According to DFT-r2SCAN, an O atom (bonded to 3 In and 1 Zn; 3.98 Å from the defect) at interstitial H (charge +1; as a hydroxyl; nearest metals Ga at 2.5 Å, Ga at 2.6 Å, In at 2.6 Å, Ga at 2.9 Å and Zn at 3.1 Å) in amorphous InGaZnO4 (remark: such values missed their lab check; a learned potential made the glass) has a ¹⁷O QCC (C_Q) of -2.04 MHz and a η (EFG) of 0.37.